With r2SCAN+rVV10//rev-vdW-DF2, we obtain for N₂H₄(a) → NH₂NH(a) + H(a) on the Mo(110) surface with a preadsorbed chlorine density of 5.3 atoms/nm² (slab cell with a surface area of 1.12 nm²) (remark: the same calculation in rev-vdW-DF2 missed its lab check on clean surfaces' barriers; the layer rearranges into a higher form than its reference, and a lower one may exist; any barrier to entering the layer is left out) a saddle-point energy with respect to the gaseous reactant of -0.85 eV.
Calculations on the reaction Ru(cymene)(chd)* → Ru(cyclo[CH2CHCHCHCHCH])(cymene)* + H* on Ru(10-15) precovered with 5.9 NH per nm² (1.69 nm² cell, chd: 1,3-cyclohexadiene, cymene: p-cymene) with rev-vdW-DF2 (remark: this method missed its lab check on clean surfaces' barriers; the layer rearranges into a higher form than its reference, and a lower one may exist; the search may have missed a lower arrangement of the layer) yield a saddle-point energy with respect to the gaseous reactant of -2.10 eV and a change in transition-state energy from the clean surface, with both energies relative to the gas of 3.48 eV.